Formula	Space group	Functional	Remark	Enthalpy of mixing ΔH_mix from the P1 end members Sb2SnSe5 and Sb2SnTe5 [meV/atom]
Sb2SnTe3Se2	P1	SCAN0	doubtful: it includes the strain energy of another functional's geometry	-9.897